Within PBE, the (10-10) surface of 1T-NiTe2 (P-3m1) (10.0 Å film) is found to have a surface energy σ of 0.41 J/m2.
The (100) surface of α-cristobalite SiO2 (P43212) (7.5 Å film) was studied in PBEsol, where its surface energy σ equals 0.48 J/m2. As measured, SiO2 (amorphous) has a mean surface energy of 0.26 J/m² (296 K, total surface energy, anhydrous, heat of solution).
Within PBEsol, the (10-10) surface of Li3N (P6/mmm) (18.8 Å film) is found to have a surface energy σ of 0.56 J/m2.
Within PBE, the (010) surface of orthorhombic TiNiSi (Pnma) (3.6 Å film) (remark: doubtful: it includes the strain energy of another functional's geometry) is found to have a surface energy σ of 2.37 J/m2.